DFT results

Task: estimate the HSE06 result for oxygen-site sulfur adjacent to the hydrogen interstitial in monoclinic hafnia (space group P2_1/c) (on the O site with 3 Hf neighbours at a mean 2.08 Å, net spin 1 μB at charge +2 and 0 μB at charge +1) (remark: it has rearranged away from the named sites; one charge is never the lowest (negative U); from an extrapolated curve; such barriers missed their lab check, and real ones can be far lower).
Answer: electron capture barrier Eb (classical, CCD, initial charge state q = +2) 1.21 eV

Q: What does HSE06 give for aluminum-site rhenium in α-aluminum oxide (net spin 1 μB at charge -1 and 0 μB at charge -2) (remark: such barriers missed their lab check, and real ones can be far lower)?
A: The electron capture barrier Eb (classical, CCD, initial charge state q = -1) is 0.01 eV and the Marcus barrier for electron capture in charge state -1 is 0.01 eV.

Task: estimate the HISS result for Cd on Zr's site in monoclinic ZrO2 (space group P21/c) (net spin 1 μB at charge -1 and 0 μB at charge -2) (remark: one charge is never the lowest (negative U); the host also self-traps holes; from an extrapolated curve; such barriers missed their lab check, and real ones can be far lower).
Answer: ΔEb for hole capture, q = -2 (classical, from potential energy curves along the configuration coordinate) 0.03 eV

Task: estimate the HSE06 result for a silicon vacancy defect adjacent to the fluorine interstitial in 4H-silicon carbide (on the hexagonal site of Si, net spin 1 μB at charge 0 and 2 μB at charge -1) (remark: the spin is unsure; may be a broken-symmetry spin state; from an extrapolated curve; such barriers missed their lab check, and real ones can be far lower).
Answer: ΔEb for hole capture, q = -1 (classical, from potential energy curves along the configuration coordinate) 1.47 eV